Bi2In2Sr2As in C2/m, #12 was studied in hybrid DFT (HSE06), where its DOS within ~0.4 eV of EF equals 0.276 states/eV per atom. Within DFT (r2SCAN), the neutral point defect Zr_Ni in CuNiZr4 in I422, #97 (24 atoms per supercell) is found to have a DOS within ~0.4 eV of EF of 1.140 states/eV per atom. Within hybrid DFT (HSE06), Pd25Zn2Ta9 in Immm, #71 (middle dopant pair) is found to have a DOS within ~0.4 eV of EF of 0.290 states/eV per atom. The neutral point defect S_Ni in gersdorffite-P213 (NiAsS) (24 atoms per supercell) was studied in DFT (r2SCAN), where its DOS within ~0.4 eV of EF equals 0.468 states/eV per atom.